compound  space group  system  theory  remark  calculated energy gap [eV]
Al1 Cr1 La2 O6  P4/mmm  -  WC  not the ground state  0.7
Br4 C4 S3  P-1  at a pressure of 1 GPa  HSE06+D3  -  2.5